formula & symmetry & case & functional & remark & result \\
\hline
orthorhombic HfO2 (hafnia) & Pca21, No. 29 & Zr substituting for Hf, in its lowest form at each charge & HSE06 & not checked against measurements & defect relaxation volume for q = 0 0.4 Å^3; biaxial strain coefficient of the formation energy, (001) plane, tensile strain positive, charge state q = 0 -8 meV/%; slope of defect formation energy vs. axial tensile strain, uniaxial stress in the [100] direction, q = 0 -3 meV/% \\
ferroelectric orthorhombic (Pca2_1) Hf0.25Zr0.75O2 with 3.12% uncompensated oxygen vacancies (per O site) & - & stress-free, one quasi-random Zr24Hf8O62 cell & r2SCAN & not checked against measurements & calculated band gap (counting any defect levels) 1.56 eV \\
the aqueous cleavage of the Si-H bond of SiH(SiH3)2-H (a cluster model of silicon) by HF2⁻ & - & 1 further explicit water, etchant at 1 mol/L, associative path & ωB97M-V/SMD//B3LYP-D4 & this method missed its lab check; B3LYP-D4 and ωB97M-V disagree, so the saddle may be misplaced; with so few waters the separated reactants lie too high, so the etchant seems too reactive & Gibbs free energy barrier at 25 °C (largest rise from the reactants or any preceding minimum) 83.5 kJ/mol; per-bond log10 TST rate (rate in s⁻¹) for 1 M etchant at T = 25 °C -1.8; log_10 of the per-bond second-order Eyring rate constant (M⁻¹ s⁻¹) at 25 °C in the dilute limit -1.8 \\
reactant complex of the gas-phase reaction Al(CH3CH(CH3)O)(CH3)2 + cyclo[OSiH2OSiH2OSiH2OSiH2] → Al(OSiH2OSiH2OSiH2OSiH2CH3)(CH3CH(CH3)O)(CH3) & - & singlet; second reactant: a molecular model of a siloxane ring of four Si; surface modeled: silica & PBE0-D3(BJ)//ωB97X-D3(BJ) & not checked against measurements & 298 K enthalpy referenced to the isolated reactants -99.1 kJ/mol \\
exchange reaction IrF6(g) + Al(CH3)3(g) → Ir(CH3)F5(g) + Al(CH3)2F(g) & - & - & transition-state theory with Eckart tunneling on ωB97M-V//ωB97X-D3(BJ) & not checked against measurements; in ωB97M-V at 300 °C it's limited by collisions, so only an upper bound; overstated, as the saddle lies below the reactants; the pair may be trapped as a complex; strong spin-orbit coupling is left out & log10 of the per-collision reaction probability at 100 °C in the high-pressure limit 0.0; log10 of the per-collision reaction probability at 200 °C in the high-pressure limit 0.0; log10 of the per-collision reaction probability at 300 °C in the high-pressure limit 0.0; log10 of the per-collision reaction probability at 400 °C in the high-pressure limit 0.0 \\
amorphous InGaZnO4 & - & Ga atom (bonded to 4 O and 1 H; to 5 O without the defect; 1.83 Å from the defect) at an O vacancy holding one H (charge +1; as H on metal; the missing O was bonded to 1 In, 1 Ga and 1 Zn; nearest metals Zn at 1.9 Å, Ga at 2.0 Å, In at 2.2 Å, Ga at 2.6 Å and Ga at 2.9 Å) & r2SCAN & such values missed their lab check; a learned potential made the glass & ⁷¹Ga quadrupolar coupling constant C_Q -12.7 MHz; η (EFG) 0.69 \\
HfRh3 & Pm-3m & - & RPBE & not checked against measurements & resistivity–mean free path product, constant-λ approximation 7.44 ×10⁻¹⁶ Ω m² \\
gas-phase silylation reaction Al(CH3)2Cl + Si2H6 → Al(SiH3)(CH3)Cl + SiH3CH3 & - & - & CCSD(T)//ωB97X-D3(BJ) & not checked against measurements & ΔH_r(T = 298 K) 3.7 kJ/mol \\